DFT results

When a neutral Zr-on-Pt antisite (Zr_Pt) in ZrPtSe₃Te [No. 156] (24-atom cell, chemical potentials of the pure elements) is calculated with MACE-MPA-0 (machine-learned potential) (remark: doubtful: it includes the strain energy of another functional's geometry), the defect formation enthalpy ΔH_f is -1.05 eV. When a neutral Al vacancy defect (Vac_Al) (site 3 of 3) in TiAl₃O₆ [No. 146] (40-atom cell, chemical potentials of the pure elements) is calculated with GGA-PBE (remark: doubtful: it includes the strain energy of another functional's geometry), the defect formation enthalpy ΔH_f is 0.49 eV. When a neutral Ta-on-Nb antisite (Ta_Nb) in TaNbC₂ [No. 187] (32-atom cell, chemical potentials of the pure elements) is calculated with MACE-MPA-0 (machine-learned potential), the defect formation enthalpy ΔH_f is -0.23 eV. When a neutral Zr vacancy defect (Vac_Zr) in ZrCoBi [No. 216] (24-atom cell, chemical potentials of the pure elements) is calculated with MACE-MPA-0 (machine-learned potential), the defect formation enthalpy ΔH_f is 2.40 eV. When a neutral Mo-on-W antisite (Mo_W) in WMoSe₄ [No. 187] (24-atom cell, chemical potentials of the pure elements) is calculated with PBE+D3(BJ), the defect formation enthalpy ΔH_f is -0.38 eV. When a neutral Ge interstitial (Geᵢ) in Ge₃Si₅ [No. 38] (supercell of 32 atoms, under silicon-rich conditions) is calculated with PET-OMat-S (machine-learned potential), the defect formation enthalpy ΔH_f is 3.42 eV. We ran r2SCAN+D3(BJ) on a neutral Se-on-Te antisite (Se_Te) in In₂TeSe [No. 160] (28-atom cell, chemical potentials of the pure elements) and found that its defect formation enthalpy ΔH_f is -0.50 eV. When a neutral Zr-on-Hf antisite (Zr_Hf) (site 2 of 2) in Hf₂ZrTiSi₈ [No. 6] (24-atom cell, chemical potentials of the pure elements) is calculated with GGA-PBE (remark: doubtful: it includes the strain energy of another functional's geometry), the defect formation enthalpy ΔH_f is -0.26 eV. When the neutral H interstitial (Hᵢ) in Re₂C [No. 194] (supercell of 24 atoms, under carbon-rich conditions) is calculated with GGA-PBEsol (remark: doubtful: it includes the strain energy of another functional's geometry), the defect formation enthalpy ΔH_f is 0.41 eV. We ran SevenNet-0 (machine-learned potential) on a neutral Si vacancy (site 2 of 2) in LaSi2TaO8 [I-4m2] (48-atom cell, from the pure elements) and found that its defect formation enthalpy ΔH_f is 8.84 eV. When a neutral Ga interstitial (Gaᵢ) in Ga₂TeSe [No. 156] (48-atom cell, chemical potentials of the pure elements) is calculated with PET-OMat-S+D3(BJ) (machine-learned potential), the defect formation enthalpy ΔH_f is 0.81 eV. When a neutral Ag interstitial (Agᵢ) in AgAsS₂ [No. 148] (24-atom cell, chemical potentials of the pure elements) is calculated with GGA-PBEsol, the defect formation enthalpy ΔH_f is 0.94 eV.